Calculated properties

Task: estimate the PET-OMat-S (machine-learned potential) result for the AlVC2(10-10) surface (space group P6_3mc, #186) (film 14.3 angstroms in thickness).
Answer: E_surf 1.73 J/m2

Task: estimate the vdW-DF result for the ordered Ga0.8Al0.2As(010) surface (space group Cm, #8) (film 6.1 angstroms in thickness) (remark: doubtful: it includes the strain energy of another functional's geometry).
Answer: E_surf 0.66 J/m2

Task: estimate the PET-MAD-S 1.6 (machine-learned potential) result for the Cs2RbI3(110) surface (space group I4/mmm, #139) (film 11.3 angstroms in thickness).
Answer: E_surf 0.10 J/m2

Q: What does MACE-MPA-0 (machine-learned potential) give for the MgCdZnO3(11-20) surface (space group P3m1, #156) (film 7.7 angstroms in thickness)?
A: The E_surf is 1.32 J/m2.

Q: What does PBEsol give for the CoRu(11-20) surface (space group R-3m, #166) (film 9.0 angstroms in thickness)?
A: The E_surf is 3.01 J/m2.

Q: What does r2SCAN give for the (11-20) surface of RuPt (space group P-6m2) (8.2 Å film)?
A: The E_surf is 2.45 J/m2.

Task: estimate the RPBE result for the (11-20) surface of Ge2SiC (space group P3m1) (3.6 Å film) (remark: doubtful: it includes the strain energy of another functional's geometry).
Answer: E_surf 0.42 J/m2

Q: What does PBE give for the (101) surface of khatyrkite (Al2Cu) (film 9.5 angstroms in thickness)?
A: The E_surf is 1.13 J/m2.

Q: What does LDA give for the t-HfO2(100) surface (film 3.6 angstroms in thickness) (remark: doubtful: it includes the strain energy of another functional's geometry)?
A: The E_surf is 1.23 J/m2.

Task: estimate the r2SCAN+rVV10 result for the Ru2PtNi2Al5(110) surface (space group P4/mmm, #123) (film 6.4 angstroms in thickness) (remark: doubtful: it includes the strain energy of another functional's geometry).
Answer: E_surf 2.08 J/m2

Task: estimate the PET-MAD-S 1.6 (machine-learned potential) result for the HfTi2N3(001) surface (space group Immm, #71) (film 9.3 angstroms in thickness).
Answer: E_surf 3.02 J/m2

Task: estimate the PBE result for the TiNbAlC(10-10) surface (space group P-3m1, #164) (film 5.3 angstroms in thickness) (remark: doubtful: it includes the strain energy of another functional's geometry).
Answer: E_surf 2.53 J/m2